## ruthenium beryllium silicide (RuBeSi) (Fdd2)
r²SCAN results
total magnetic moment per atom: 0.00 μB/atom

## Pb7Sb2F20 (C2/m)
a learned potential, harmonic, on a structure that the potential relaxed and DFT didn't results
MLIP-predicted lowest ω_opt(Γ) (< 0 if imaginary): -18 cm^-1
MLIP highest zone-center phonon frequency without the non-analytical correction: 574 cm^-1
minimum phonon frequency over cell-doubling q-points with a machine-learned interatomic potential (negative values denote imaginary frequencies): -46 cm^-1
largest imaginary phonon frequency from a machine-learning potential (given as negative, 0 if none): -46 cm^-1
MLIP maximum phonon frequency: 608 cm^-1

## Cr3Rh2O12 (R-3)
r²SCAN+U with independent particles and r²SCAN+U's gap, at long wavelengths results
IPA birefringence Δn(0) in the static limit: 0.021
static refractive index in the independent-particle approximation: 3.06

## PtSiS (Pca21), (010) surface
r²SCAN results
E_vac − E_VBM: 5.99 eV